Compound	Space group	System	Functional	Remark	Result
cubic perovskite VBaO$_{3}$	-	-	r²SCAN	-	elastic shear modulus 109 GPa; Young's modulus E 274 GPa
GaZr$_{2}$Si$_{3}$(106)	Amm2, orthorhombic	-	r²SCAN	-	E$_{surf}$ 1.54 J/m2
ZnRbP	P6$_{3}$/mmc, hexagonal	-	the study of doping limits (r2SCAN, against HSE06's band edges)	-	E$_{F}$ − E$_{V}$ at the p-type doping limit -0.65 eV; n-type Fermi-level limit below E$_{C}$ -0.54 eV
Ta$_{4}$Si$_{5}$As$_{3}$	P4mm, tetragonal	-	r²SCAN	-	atomic volume 15.9 Å³ per atom
Al$_{13}$Gd$_{9}$Ca$_{3}$Si$_{7}$O$_{44}$N$_{4}$	C2, monoclinic	-	r²SCAN	-	E$_{compound}$ − E$_{competing}$ phases 35 meV atom⁻¹
Hf$_{2}$MgN$_{3}$	P$\bar{3}$m1, trigonal	-	r²SCAN	-	volumetric mass density 10.35 g/cm^3; E$_{compound}$ − E$_{competing}$ phases 38 meV atom⁻¹; cohesive energy per atom 6.54 eV/atom; Fermi-level density of states 0.16 per eV per atom
Mg2Ag3Ga	Cmmm	(100) surface	r²SCAN	-	workfunction 3.99 eV
SnCd$_{6}$Hg$_{3}$Li$_{2}$Te$_{4}$Se$_{8}$(110)	P$\bar{4}$, tetragonal	-	r2SCAN+rVV10	may be polar	E$_{surf}$ 0.44 J/m2
MgCdGe2N4	Pc	-	r²SCAN	-	r2SCAN electronic dielectric constant 5.20
ZnY$_{7}$S$_{5}$	Cmcm, orthorhombic	-	r²SCAN	-	compression modulus 85 GPa
CsAgHg2Si2Te6	P-1	-	r2SCAN+rVV10	with most of the surface rearranged	area-weighted mean surface energy from the Wulff construction 0.25 J/m2; area fraction of the dominant facet family in the Wulff shape 25 %; flatness of the Wulff construction 1.73; elongation of the Wulff polyhedron 1.16; particle sphericity from the Wulff construction 0.86; formation energy at a particle size of 5 nm -0.237 eV/atom
B$_{3}$C$_{3}$N$_{2}$	P$\bar{6}$m2, hexagonal	-	r²SCAN	-	enthalpy of formation -0.59 eV/atom
Zr4Pt4In3Te	P-43m	-	r²SCAN	-	enthalpy of formation -0.98 eV/atom
VRu4Ge3	Im-3m	-	r²SCAN	-	enthalpy of formation -0.28 eV/atom
AcNaSe$_{2}$	R$\bar{3}$m, rhombohedral	-	PBE0	-	enthalpy of formation -1.96 eV/atom
Ga$_{2}$Ni$_{3}$Zr	P6$_{3}$/mmc, hexagonal	-	r²SCAN	-	elastic shear modulus 72 GPa; Young's modulus E 190 GPa